Task: estimate the HSE06 result for the (0001) surface plane of Ag1 Au1 [#164] (film 9.5 angstroms in thickness) (remark: doubtful).
Answer: work function 4.9 eV